crystal, system, theory, remark, result
amorphous indium zinc oxide with an atomic In:Zn ratio of 2:1, "O atom (neighbours In at 2.16 Å (which has 5 O), In at 2.16 Å (6 O), In at 2.22 Å (5 O), In at 2.41 Å (6 O); 2.7 Å from the defect) at interstitial H (charge -1; as H on metal; nearest metals In at 1.9 Å, In at 1.9 Å, In at 2.5 Å, In at 3.1 Å and In at 3.4 Å)", LAK on r2SCAN geometries, such values missed their lab check; a learned potential made the glass; the structure isn't a minimum in HSE06; usually not the lowest form at this charge; includes a lasting rearrangement of the glass, ¹⁷O quadrupolar coupling constant C_Q 2.93 MHz; EFG tensor asymmetry 0.56
amorphous gallium zinc oxide with an atomic Ga:Zn ratio of 2:1, "O atom (bonded to 3 Ga at 1.83 to 2.03 Å), defect-free, quenched sample 7", LAK on r2SCAN geometries, such values missed their lab check; a learned potential made the glass, ¹⁷O quadrupolar coupling constant C_Q 5.60 MHz
amorphous gallium zinc oxide with an atomic Ga:Zn ratio of 1:1, "O atom (bonded to 1 Ga and 2 Zn; 2.69 Å from the defect) at an O vacancy holding two H (charge 0; as two H on metals; the missing O was bonded to 2 Ga and 1 Zn; nearest metals Ga at 1.7 Å, Ga at 2.0 Å, Zn at 2.4 Å, Zn at 3.0 Å and Zn at 3.3 Å)", HSE06 on r2SCAN geometries, such values missed their lab check; a learned potential made the glass, ¹⁷O quadrupolar coupling constant C_Q 5.49 MHz
amorphous In-Ga-Zn-O (In:Ga:Zn = 2:3:1), "O atom (bonded to 1 In and 2 Ga at 1.84 to 2.43 Å), defect-free, quenched sample 6", r2SCAN with semicore states, such values missed their lab check; a learned potential made the glass, ¹⁷O quadrupolar coupling constant C_Q 6.09 MHz
amorphous Ga-Zn oxide (Ga:Zn = 1:2), "O atom (bonded to 1 Ga and 3 Zn; 3.30 Å from the defect) at an O vacancy (charge +2; the missing O was bonded to 3 Zn; nearest metals Zn at 1.8 Å, Zn at 1.9 Å, Ga at 3.0 Å, Ga at 3.1 Å and Ga at 3.2 Å)", HSE06 on r2SCAN geometries, such values missed their lab check; a learned potential made the glass; includes a lasting rearrangement of the glass, ¹⁷O quadrupolar coupling constant C_Q -2.00 MHz
amorphous gallium zinc oxide with an atomic Ga:Zn ratio of 5:1, "O atom (bonded to 1 Ga and 2 Zn; 3.96 Å from the defect) at an O vacancy holding one H (charge +1; as H on metal; the missing O was bonded to 3 Ga; nearest metals Ga at 1.7 Å, Ga at 2.7 Å, Ga at 2.8 Å, Ga at 3.1 Å and Ga at 3.4 Å)", DFT-r2SCAN, such values missed their lab check; a learned potential made the glass, ¹⁷O quadrupolar coupling constant C_Q 5.03 MHz; EFG tensor asymmetry 0.67
amorphous indium gallium oxide with an atomic In:Ga ratio of 2:1, "O atom (bonded to 2 In and 1 Ga at 1.84 to 2.06 Å), defect-free, quenched sample 6", r2SCAN with semicore states, such values missed their lab check; a learned potential made the glass, ¹⁷O quadrupolar coupling constant C_Q 4.93 MHz
amorphous indium zinc oxide with an atomic In:Zn ratio of 1:5, "O atom (neighbours Zn at 1.91 Å (which has 3 O), Zn at 1.98 Å (4 O), Zn at 2.05 Å (4 O), In at 2.27 Å (5 O); 1.65 Å from the defect) at an O vacancy (charge +2; the missing O was bonded to 4 Zn; nearest metals Zn at 1.9 Å, Zn at 2.2 Å, Zn at 2.5 Å, Zn at 2.5 Å and Zn at 3.3 Å)", HSE06 on r2SCAN geometries, "such values missed their lab check; a learned potential made the glass; the sign means little, as η is near 1", ¹⁷O quadrupolar coupling constant C_Q -1.84 MHz; EFG tensor asymmetry 0.97
amorphous In-Ga-Zn-O (In:Ga:Zn = 1:4:1), "O atom (bonded to 1 In and 2 Ga at 1.85 to 2.04 Å), defect-free, quenched sample 3", LAK on r2SCAN geometries, such values missed their lab check; a learned potential made the glass, ¹⁷O quadrupolar coupling constant C_Q 5.24 MHz
a-InGaZnO₄ (cooling rate 3 K/ps), "O atom (bonded to 2 In and 1 Ga; to 2 In and 2 Ga without the defect; 2.98 Å from the defect) at an O vacancy holding one H (charge +1; as H on metal; the missing O was bonded to 1 In, 1 Ga and 1 Zn; nearest metals Ga at 1.9 Å, Zn at 1.9 Å, In at 2.2 Å, Ga at 3.5 Å and Ga at 3.5 Å)", LAK on r2SCAN geometries, such values missed their lab check; a learned potential made the glass, ¹⁷O quadrupolar coupling constant C_Q 3.71 MHz
amorphous In-Zn oxide (In:Zn = 1:2), "O atom (of a hydroxyl; neighbours In at 2.15 Å (which has 6 O), In at 2.16 Å (5 O); H at 1.005 Å; 1.01 Å from the defect) at interstitial H (charge +1; as a hydroxyl; nearest metals Zn at 2.2 Å, In at 2.5 Å, In at 2.7 Å, Zn at 2.8 Å and Zn at 2.9 Å)", LAK on r2SCAN geometries, such values missed their lab check; a learned potential made the glass, ¹⁷O quadrupolar coupling constant C_Q 5.00 MHz; EFG tensor asymmetry 0.83
amorphous Ga₂O₃, "O atom (bonded to 3 Ga; 3.11 Å from the defect) at an O vacancy holding one H (charge +1; as H on metal; the missing O was bonded to 3 Ga; nearest metals Ga at 1.6 Å, Ga at 2.8 Å, Ga at 3.0 Å, Ga at 3.1 Å and Ga at 3.3 Å)", HSE06 on r2SCAN geometries, such values missed their lab check; a learned potential made the glass, ¹⁷O quadrupolar coupling constant C_Q 6.20 MHz
amorphous indium gallium oxide with an atomic In:Ga ratio of 1:2, "O atom (bonded to 2 Ga; 2.08 Å from the defect) at interstitial H (charge -1; as a hydroxyl; nearest metals Ga at 2.5 Å, In at 2.7 Å, Ga at 3.1 Å, In at 3.2 Å and Ga at 3.2 Å)", LAK on r2SCAN geometries, "such values missed their lab check; a learned potential made the glass; the structure isn't a minimum in HSE06; metals trap two of the electrons, and in HSE06 such forms are almost never as stable as charge +1; includes a lasting rearrangement of the glass", ¹⁷O quadrupolar coupling constant C_Q 4.78 MHz
amorphous In-Ga oxide (In:Ga = 3:1), "O atom (bonded to 4 In; 3.80 Å from the defect) at interstitial H (charge -1; as a hydroxyl; nearest metals In at 2.6 Å, In at 2.6 Å, In at 2.7 Å, In at 2.7 Å and In at 3.1 Å)", HSE06 on r2SCAN geometries, "such values missed their lab check; a learned potential made the glass; metals trap two of the electrons, and in HSE06 such forms are almost never as stable as charge +1; includes a lasting rearrangement of the glass", ¹⁷O quadrupolar coupling constant C_Q -1.82 MHz
amorphous In-Ga-Zn-O (In:Ga:Zn = 2:1:2), "O atom (bonded to 2 In and 2 Zn; 3.59 Å from the defect) at an O vacancy holding one H (charge +1; as H on metal; the missing O was bonded to 3 In and 1 Zn; nearest metals In at 1.8 Å, Zn at 2.0 Å, In at 2.2 Å, Ga at 3.5 Å and Zn at 3.7 Å)", DFT-r2SCAN, such values missed their lab check; a learned potential made the glass; includes a lasting rearrangement of the glass, ¹⁷O quadrupolar coupling constant C_Q 2.12 MHz; EFG tensor asymmetry 0.49
amorphous indium gallium oxide with an atomic In:Ga ratio of 1:5, "O atom (bonded to 3 Ga; 3.91 Å from the defect) at interstitial H (charge -1; as H on metal; nearest metals Ga at 1.5 Å, In at 2.5 Å, Ga at 2.8 Å, Ga at 2.9 Å and Ga at 3.2 Å)", DFT-r2SCAN, such values missed their lab check; a learned potential made the glass; usually not the lowest form at this charge, ¹⁷O quadrupolar coupling constant C_Q 6.51 MHz; EFG tensor asymmetry 0.54
amorphous In-Ga-Zn-O (In:Ga:Zn = 4:1:1), "O atom (bonded to 3 In; to 4 In without the defect; 3.34 Å from the defect) at two interstitial H from a split H2 (charge 0; as one H on metal and a hydroxyl; the metals nearest to either H are In at 1.8 Å, In at 2.6 Å, In at 2.6 Å, In at 2.6 Å and In at 2.7 Å)", LAK on r2SCAN geometries, such values missed their lab check; a learned potential made the glass, ¹⁷O quadrupolar coupling constant C_Q 2.23 MHz
amorphous In-Ga-Zn-O (In:Ga:Zn = 3:2:1), "O atom (bonded to 2 Ga and 2 Zn at 1.83 to 2.14 Å), defect-free, quenched sample 8", r2SCAN with semicore states, such values missed their lab check; a learned potential made the glass, ¹⁷O quadrupolar coupling constant C_Q 3.64 MHz
amorphous indium zinc oxide with an atomic In:Zn ratio of 1:3, "O atom (of a hydroxyl; neighbours Zn at 2.09 Å (which has 4 O), In at 2.19 Å (6 O), In at 2.34 Å (6 O); H at 0.986 Å; 0.99 Å from the defect) at interstitial H (charge +1; as a hydroxyl; nearest metals Zn at 2.4 Å, Zn at 2.4 Å, Zn at 2.6 Å, In at 2.6 Å and In at 2.9 Å)", LAK on r2SCAN geometries, such values missed their lab check; a learned potential made the glass, ¹⁷O quadrupolar coupling constant C_Q -5.54 MHz; EFG tensor asymmetry 0.40
amorphous In-Ga-Zn oxide (In:Ga:Zn = 10:1:1), "O atom (bonded to 3 In and 1 Zn at 2.03 to 2.35 Å), defect-free, quenched sample 6", r2SCAN with semicore states, such values missed their lab check; a learned potential made the glass, ¹⁷O quadrupolar coupling constant C_Q 1.46 MHz
amorphous indium zinc oxide with an atomic In:Zn ratio of 1:1, "O atom (bonded to 2 In and 2 Zn; 1.94 Å from the defect) at interstitial H (charge +1; as a hydroxyl; nearest metals Zn at 2.5 Å, Zn at 2.5 Å, Zn at 2.5 Å, In at 2.7 Å and In at 2.8 Å)", HSE06 on r2SCAN geometries, such values missed their lab check; a learned potential made the glass; includes a lasting rearrangement of the glass, ¹⁷O quadrupolar coupling constant C_Q 1.52 MHz
amorphous In-Ga-Zn oxide (In:Ga:Zn = 1:3:2), "O atom (bonded to 1 Ga and 2 Zn; 1.68 Å from the defect) at an O vacancy holding two H (charge +2; as one H on metal and a hydroxyl; the missing O was bonded to 2 Ga and 2 Zn; nearest metals Zn at 1.5 Å, Ga at 1.9 Å, Zn at 2.2 Å, Ga at 2.3 Å and Ga at 3.3 Å)", DFT-r2SCAN, "such values missed their lab check; a learned potential made the glass; the sign means little, as η is near 1", ¹⁷O quadrupolar coupling constant C_Q 3.70 MHz; EFG tensor asymmetry 0.91
amorphous indium zinc oxide with an atomic In:Zn ratio of 5:1, "O atom (of a hydroxyl; neighbours Zn at 2.07 Å (which has 4 O), In at 2.14 Å (5 O); H at 0.994 Å; 0.99 Å from the defect) at interstitial H (charge -1; as a hydroxyl; nearest metals Zn at 2.5 Å, In at 2.6 Å, In at 2.9 Å, In at 2.9 Å and In at 3.0 Å)", HSE06 on r2SCAN geometries, "such values missed their lab check; a learned potential made the glass; it may ionize in a larger cell; metals trap two of the electrons, and in HSE06 such forms are almost never as stable as charge +1", ¹⁷O quadrupolar coupling constant C_Q 6.20 MHz; EFG tensor asymmetry 0.69
amorphous In-Ga-Zn-O (In:Ga:Zn = 3:1:2), "O atom (bonded to 3 In; 2.83 Å from the defect) at interstitial H (charge -1; as a hydroxyl; nearest metals Ga at 2.6 Å, In at 2.7 Å, In at 2.7 Å, Zn at 2.8 Å and Zn at 2.8 Å)", DFT-r2SCAN, "such values missed their lab check; a learned potential made the glass; metals trap two of the electrons, and in HSE06 such forms are almost never as stable as charge +1; includes a lasting rearrangement of the glass", ¹⁷O quadrupolar coupling constant C_Q 4.84 MHz; EFG tensor asymmetry 0.59
amorphous In-Ga-Zn-O (In:Ga:Zn = 1:2:1), "O atom (bonded to 2 In, 1 Ga and 1 Zn; to 2 In and 1 Ga without the defect; 3.69 Å from the defect) at an O vacancy holding one H (charge +1; as H on metal; the missing O was bonded to 2 Ga and 1 Zn; nearest metals Ga at 1.7 Å, Zn at 2.2 Å, Ga at 2.9 Å, Ga at 3.0 Å and Zn at 3.3 Å)", HSE06 on r2SCAN geometries, such values missed their lab check; a learned potential made the glass; includes a lasting rearrangement of the glass, ¹⁷O quadrupolar coupling constant C_Q 2.75 MHz
amorphous In₂O₃, "O atom (bonded to 4 In; 3.45 Å from the defect) at interstitial H (charge -1; as a hydroxyl; nearest metals In at 2.6 Å, In at 2.7 Å, In at 2.7 Å, In at 2.7 Å and In at 2.9 Å)", DFT-r2SCAN, "such values missed their lab check; a learned potential made the glass; it may ionize in a larger cell; metals trap two of the electrons, and in HSE06 such forms are almost never as stable as charge +1", ¹⁷O quadrupolar coupling constant C_Q -1.09 MHz; EFG tensor asymmetry 0.36